Simulation summary

When the (110) surface of Ni4O3 (nickel oxide) (P2/m) is calculated with RPBE, the DFT-RPBE adsorption energy E_ads of H is -0.41 eV.